When Cs$_2$GeH$_4$ [P2$_1$/m] is calculated with r²SCAN+rVV10 shifted to the HSE06 gap, the refractive index at 589 nm (along b) is 1.72, the refractive index at 589 nm (at 28° from a) is 1.74 and the refractive index at 589 nm (at 44° from c) is 1.79.
We ran r2SCAN on B2 Nd1 Ru3 [P6/mmm, No. 191] and found that its formation energy is -0.45 eV per atom.
We ran r2SCAN on La$_4$CoNi [P2$_1$/m] and found that its elastic constant (C11) is 76.8 GPa, its elastic constant (C12) is 30.2 GPa, its elastic constant (C13) is 25.1 GPa, its elastic constant (C22) is 62.9 GPa, its elastic constant (C23) is 23.7 GPa and its elastic constant (C33) is 63.7 GPa.
We ran r²SCAN+rVV10 on Rb$_2$SiCl$_5$F [I4mm] and found that its volume is 24.9 Å³ per atom.
We ran r2SCAN on V4GaSiC2 [P-6m2] and found that its electrons per atom (filled shells, Si 3p) is 2.9, its band centre from the Fermi level (filled shells, Si 3p) is -4.08 eV, its electrons per atom (filled shells, C 2p) is 3.3 and its band centre from the Fermi level (filled shells, C 2p) is -4.66 eV.
When LiHgNpO$_5$ [C2/c] is calculated with r²SCAN shifted to the HSE06 gap + spin-orbit coupling, the refractive index at 589 nm (along b) is 2.21, the refractive index at 589 nm (at 3° from a) is 2.29 and the refractive index at 589 nm (nearly perpendicular to the ab plane) is 2.40.
When ordered RhSn$_{0.5}$Si$_{0.5}$ [Pmmn] is calculated with r2SCAN, the interband ε2 (3 eV) is 11 and the interband ε2 (5 eV) is 11.
When Nb$_{14}$WSb [Cmmm] is calculated with r2SCAN, the states at the Fermi level per eV per atom of its element (Nb 4d) is 0.92, the states at the Fermi level per eV per atom of its element (W 5d) is 0.51, the states at the Fermi level per eV per atom of its element (Sb 5s) is 0.068 and the states at the Fermi level per eV per atom of its element (Sb 5p) is 0.16.
We ran r²SCAN+U on SrEuNiWO6 [F-43m] and found that its formation energy is -2.60 eV per atom.
We ran r²SCAN shifted to the HSE06 gap on Rb2Au(HF2)F4 [I4/mmm] and found that its onset of direct absorption at 1 per μm is 4.71 eV, its computed onset above band gap is 0.65 eV, its onset of direct absorption at 10 per μm is 5.20 eV, its direct absorption at 589 nm is 0.00 per μm and its efficiency of an ideal solar cell 0.5 μm thick by direct absorption is 0.0 %.
When Tl2PuSnTe4 [P2/m] is calculated with r²SCAN+rVV10, the sizes of spin moments (with spin-orbit coupling, Pu) is 4.60 μB.
When SrLaPt$_2$ [P2$_1$/m] is calculated with r2SCAN, the states at Fermi level with spin-orbit coupling is 0.52 per eV per atom.
When Sr$_2$MgCu$_4$Si$_3$ [P$\bar{4}$m2] is calculated with r2SCAN, the field gradient Vzz (Sr) is 2.88 ×10²¹ V/m², the field gradient's asymmetry (Sr) is 0.28, the quadrupole coupling size (Sr) is 21.3 MHz, the highest NQR line (Sr) is 3.52 MHz, the field gradient Vzz (Mg) is 1.37 ×10²¹ V/m² and the field gradient's asymmetry (Mg) is 0.00.
We ran r2SCAN on CaCoAgGe [P4/nmm] and found that its nearest neighbours (Co–Ge) is 2.31 Å, its nearest neighbours (Ag–Ag) is 2.76 Å and its nearest neighbours (Ca–Ge) is 3.04 Å.
When MgCrRh$_4$In$_2$ [P4/mmm] is calculated with r2SCAN, the states at the Fermi level per eV per atom of its element (Cr 3d) is 1.49, the states at the Fermi level per eV per atom of its element (Rh 4d) is 0.80, the states at the Fermi level per eV per atom of its element (In 5s) is 0.019 and the states at the Fermi level per eV per atom of its element (In 5p) is 0.10.
We ran r²SCAN+rVV10 on o'-P2O5 [Pnma] and found that its bulk modulus is 49 GPa. As measured, P2O5 (amorphous) has a bulk modulus of 24.8 GPa (293 K).